| Formula | Symmetry | Case | Theory | Remark | Result |
|---|---|---|---|---|---|
| Cu2HgSiS4 | I-4 | - | PET-MAD-S 1.6 (machine-learned potential) | - | volume 19.3 Å^3/atom |
| trigonal La2YLuO6 | P3m1 | P3m1 chemical order, 40% hetero-pairs | SevenNet-0 (machine-learned potential) | - | volume 15.0 Å^3/atom |
| monoclinic MgH4ZnO4 | P2/m | (100) plane strained biaxially by +2.4% | PBE+D3(BJ) | - | elastic strain energy 5.006 meV per atom; average in-plane stress (tensile positive) 4.496 GPa |
| monoclinic Co2Ni2GeSi3 | Pm | -1% axial strain in the [001] direction | PBEsol | - | lattice parameter along the a axis 5.210 Å; unit cell dimension b 3.187 Å; c 5.730 Å; mass density 6.846 g cm⁻³; nearest-neighbor distance averaged over all atoms 2.267 Å; minimum first-shell coordination distance d_min of Si 2.238 Å |
| hexagonal MoSSe | P-6m2 | -2.25% biaxial strain in (0001), no Poisson relaxation | PET-OMat-S+D3(BJ) (machine-learned potential) | - | elastic strain energy 14.89 meV per atom; average in-plane stress (tensile positive) -5.977 GPa |
| tetragonal AgV2Sb3 | P-4m2 | - | r2SCAN | - | total magnetic moment per atom 0.38 μB/atom |
| tetragonal ordered HgS0.5Te0.5 | P-4m2 | +1% axial strain in the [001] direction | PBEsol | - | elastic strain energy 0.210 meV per atom; tension-positive uniaxial stress 0.241 GPa |
| Mg2InGaAl2O8 | Pm | - | MACE-MPA-0 (machine-learned potential) | - | Hill shear modulus 68.46 GPa; Young's modulus (Voigt–Reuss–Hill average) 180.1 GPa |
| monoclinic Pb2Zn2STe3 | Pm | - | PET-OMAD-S (machine-learned potential) | - | ΔE_f -0.35 eV atom⁻¹ |
| tetragonal Ba2LaNa3O6 | P4/mmm | - | PBE | doubtful: it includes the strain energy of another functional's geometry | ΔE_f -1.90 eV atom⁻¹ |
| monoclinic In4B2P5As | Pm | - | PET-OMAD-S (machine-learned potential) | - | compression modulus 81 GPa |
| TaInS2 | P-6m2 | - | PBEsol | - | DOS near E_F (about ±0.2 eV) 0.315 states/eV per atom; average band velocity magnitude at E_F 5.120 10⁵ m/s |
| monoclinic Bi4AsTe4I | C2/m | (100) plane strained biaxially by +2% | PET-OMat-S+D3(BJ) (machine-learned potential) | - | elastic strain energy 3.657 meV per atom; average in-plane stress (tensile positive) 0.897 GPa |
| trigonal Mg3Zn2CdTe6 | P31m | - | PBEsol+U | - | theoretical direct band gap 1.329 eV |
| NaFeSn2O6 | C2/c | spins ferromagnetic | r2SCAN | - | volume 13.8 Å^3/atom |
| RbCuTiN2 | P-4m2 | - | PET-OMat-S (machine-learned potential) | - | C11 169.0 GPa; C12 75.64 GPa; C13 23.82 GPa; C33 113.1 GPa; C44 -5.08 GPa |